First-principles data

We ran r2SCAN+DMFT at 600 K with a fixed double counting, paramagnetic, from the conductivity under 0.5 eV on Mn2VAl (Fm-3m) and found that its plasma energy of the conductivity under 0.5 eV by DMFT is 3.12 eV.